{"formula": "Cu", "sg": "Fm-3m, No. 225", "case": "substitutional Al-Mn pair (both on Cu sites), 108-site supercell, 2.65 Å apart, on lattice sites 2.53 Å apart, sharing 4 host neighbours", "xc": "r²SCAN", "change in total relaxation volume on association of the two defects [Å3]": 0.0, "largest displacement among the host lattice atoms [angstrom]": 0.05, "Al Bader charge [e]": 1.67, "closest Al-Cu contact [angstrom]": 2.49, "distance of the aluminum atom from its nominal lattice position [angstrom]": 0.07, "Mn Bader charge [e]": 0.62}